rock salt MgO, +4.5% shear strain between [110] and [001] | r²SCAN+D4 | strain energy 9.270 meV/atom | shear stress σs 7.210 GPa